Crystal	Symmetry	System	Functional	Work function [eV]
Al	-	slab cut parallel to the (0001) plane, about 14 Å thick	PBEsol+SOC	4.07
trigonal Cu1 Ir4 Ru1 W2(11-20) slab	P3m1	5.5 Å film	r2SCAN meta-GGA	4.70
SrCaAg2	-	(110) film, about 11 Å thick, with Mg for the outermost Ca	HSE06 hybrid DFT	2.72
trigonal ordered Ba0.5Ca0.5PtGa(11-20) slab	P-3m1	4.4 Å film	vdW-DF	2.63
rhombohedral C4 Hf2 Nb1 Ti1(11-20) slab	R3m	8.0 Å film	HSEsol	3.73
Bi3PS3	P21/m	(010) surface, 6.1 Å film	PBEsol+D3(BJ)	4.68
Al3 La1 Sc2	-	slab cut parallel to the (110) plane, about 12 Å thick (on the ordered crystal's own axes)	r2SCAN meta-GGA	3.35
monoclinic Al1 Cu1(010) slab	P21/m	10.0 Å film	DFT (PBEsol)	4.72